Calculated properties

When TaNbC2 [P-6m2] is calculated with PET-OMat-S (machine-learned potential), the lowest zone-centre optic mode frequency (negative when imaginary) is 123.9 cm^-1.

When TiHfSi4 [F222] is calculated with DFT (PBE), the atomic volume is 15.3 Å³/atom.